compound; symmetry; case; method; remark; result
NH2-terminated α-cristobalite SiO2(101) (4.9 NH2/nm²); -; "band of the rock of CH3 bonded to C (mixed with the rock of CH3 bonded to N; rock of CH2 bonded to C and N; the highest in wavenumber of 3 such; one mode per cell) at the reacting site after the step N-H* + Hf(NEtMe)4 → N-Hf(NEtMe)3* + HNEtMe, computational cell 1.6 nm² in area"; rev-vdW-DF2; "such values missed their lab check in r2SCAN+rVV10; one of several forms of this termination; the product may have lower forms"; harmonic wavenumber 1187 cm-1
pristine Mo(110); -; "band of the C-C stretch of CH bonded to two C and Mo (mixed with the bend of CH bonded to two C and two Mo; the highest in wavenumber of 3 such; 2 modes per cell) at the reacting site after the step aniline → NHPh* + H* (aniline dissociates at a bond to H), computational cell 1.1 nm² in area"; PBEsol; "such values missed their lab check in r2SCAN+rVV10; the product may have lower forms"; harmonic wavenumber (intensity-weighted mean) 1390 cm-1
2H-MoS2; P63/mmc, #194; O at the S position adjacent to a missing Mo atom, 2H polytype, at the measured lattice, charge -2, C1 symmetry, local vibrational mode: the only one found about its light atoms; PBEsol; the structure may be metastable in r2SCAN; harmonic wavenumber 600 cm-1
Si0.5Ge0.5(100)-(2×1):H (one H bonded to each dimer atom); -; band of the symmetric C-H stretch of CH2 bonded to C and N (one mode per cell) at the reacting site after the step Si-H* + Hf(NEtMe)4 → Si-Hf(NEtMe)3* + HNEtMe, computational cell 1.2 nm² in area; r2SCAN+rVV10; "one random arrangement of the alloy; the product may have lower forms"; "harmonic wavenumber 2906 cm-1; anharmonic wavenumber (Morse estimate) 2770 cm-1; harmonic wavenumber with D in place of H 2111 cm-1"
diamond-cubic Ge; -; substitutional C adjacent to H in an interstitial position, at the measured lattice, charge 0, C3v symmetry, local vibrational mode: the highest of 4, mainly a stretch of C-H; r²SCAN; -; "harmonic wavenumber 2684 cm-1; harmonic wavenumber (64-site cell, one k-point) 2689 cm-1; harmonic wavenumber (D in place of the defect's H) 1971 cm-1; harmonic wavenumber (¹³C in place of ¹²C at the defect's C) 2676 cm-1"
wurtzite GaN; -; Be at the Ga position adjacent to F in an interstitial position, charge -1, Cs symmetry, local vibrational mode: the 7th highest of 7, in a phonon gap; r²SCAN; its lab check passed, but had no case like this; harmonic wavenumber 464 cm-1
hydroxyl-terminated hexagonal La2O3(0001) with a surface OH density of 10.0 nm⁻²; -; "band of the rock of CH3 bonded to Si (mixed with the antisymmetric Si-C stretch of CH3 bonded to Si; the lower in wavenumber of 2 such; 2 modes per cell) at the reacting site after the step O-H* + SiMe3(NMe2) → O-SiMe3* + HNMe2, computational cell 1.2 nm² in area"; PBEsol; "such values missed their lab check in r2SCAN+rVV10; one of several forms of this termination; the product may have lower forms"; harmonic wavenumber (intensity-weighted mean) 720 cm-1
pristine (0001) face of beta-Si3N4; -; band of the symmetric Si-C stretch of CH3 bonded to Si (one mode per cell) at the reacting site after the step SiMe3(NMe2) → SiMe3* + NMe2*, computational cell 1.5 nm² in area; r2SCAN+rVV10; "such values missed their lab check in r2SCAN+rVV10; the product may have lower forms"; harmonic wavenumber 690 cm-1
AlN(10-10) slab with a single H adsorbed on every top-layer N and a single NH2 on every top-layer Al; -; band of the antisymmetric Al-N stretch of NH bonded to three Al (2 modes per cell) at the reacting site after the step N-H* + N-Hf(NH2)3* → (N)2Hf(NH2)2* + NH3 (earlier: HfCl4 binds at N-H and loses Cl as HCl, then NH3 replaces the grafted group's Cl with NH2, releasing HCl (three times)), computational cell 0.9 nm² in area; r2SCAN+rVV10; "the product may have lower forms; less sure, as it couples to atoms that were held"; harmonic wavenumber (intensity-weighted mean) 685 cm-1
bixbyite In2O3; -; C at the O position adjacent to Sn at the In position, charge 0, C1 symmetry, local vibrational mode: the only one; HSE06 at r2SCAN's lattice; its lab check passed, but had no case like this; harmonic wavenumber 746 cm-1
clean monoclinic HfO2(-111) surface; -; "band of the Si-O stretch of O bonded to two Hf and Si (mixed with the skeletal bend at Si bonded to three C and O; one mode per cell) at the reacting site after the step SiMe3Cl → SiMe3* + Cl*, computational cell 1.3 nm² in area"; r2SCAN+rVV10; "such values missed their lab check in r2SCAN+rVV10; the product may have lower forms"; "harmonic wavenumber 880 cm-1; harmonic wavenumber with D in place of H 865 cm-1"
Ir(111) surface with a (2×2) overlayer of O in fcc hollows at 0.25 ML coverage; -; gain peak (mostly the C-H stretch of CH bonded to two C and Ir) in the infrared difference spectrum (after less before, reacting groups only, field normal to the surface, 20 cm-1 line width) of the step RuCp2 → Ru(C5H5)* + C5H5*, computational cell 1.0 nm² in area; r2SCAN+rVV10; "such values missed their lab check in r2SCAN+rVV10; the product may have lower forms"; harmonic wavenumber 3193 cm-1
(NH2 + H)/Si(100)-(2×1) with one pair on every dimer and all pairs oriented alike along the row; -; "band of the C-C stretch of CH3 bonded to C (mixed with the rock of CH3 bonded to C; the higher in wavenumber of 2 such; one mode per cell) at the reacting site after the step N-H* + Hf(NEtMe)4 → N-Hf(NEtMe)3* + HNEtMe, computational cell 1.2 nm² in area"; PBEsol; the product may have lower forms; harmonic wavenumber 1038 cm-1
zinc-blende CdTe; F-43m, #216; missing Te atom adjacent to H in an interstitial position, charge -1, C2v symmetry, local vibrational mode: the 3rd highest of 3, a bend or wag of H across its bonds to Cd and Cd; r²SCAN; the cell may be too small; "harmonic wavenumber 483 cm-1; harmonic wavenumber (64-site cell, one k-point) 477 cm-1; harmonic wavenumber (D in place of the defect's H) 343 cm-1"
tungstenite (WS2); P63/mmc, #194; N at the S position adjacent to Ta at the W position, 2H polytype, at the measured lattice, charge 0, Cs symmetry, local vibrational mode: the 3rd highest of 4; r²SCAN; -; "harmonic wavenumber 586 cm-1; harmonic wavenumber (¹⁵N in place of ¹⁴N at the defect's N) 567 cm-1"
4H-SiC; -; vanadium at the Si position adjacent to H in an interstitial position, 4H polytype, charge -1, nearly C3v symmetry, local vibrational mode: the highest of 3, mainly a stretch of V-H; r²SCAN; -; "harmonic wavenumber 1780 cm-1; harmonic wavenumber (D in place of the defect's H) 1275 cm-1"